| compound | system | theory | remark | theoretical average energy of the Zn p in-gap band measured from the valence-band maximum [eV] | theoretical Zn p gap-state band bottom, measured from the valence-band maximum [eV] | theoretical Zn p gap-level top, E − EV [eV] | occupancy f of the Zn-p gap level [%] | Zn p gap level, fraction on Zn [%] |
|---|---|---|---|---|---|---|---|---|
| 4H-SiC (P63mc) with a substitutional Zn concentration of 1.3×10²¹/cm³ (2.78% of C lattice sites) | ordered array of neutral impurities on hexagonal (h) sites, 4 nearest-neighbor Si, pure host's r2SCAN lattice, local symmetry 3m, spin-orbit coupling neglected | r²SCAN | not checked against measurements; another form is close in energy, and other methods may prefer it | 1.54 | 1.05 | 2.19 | 69 | 29 |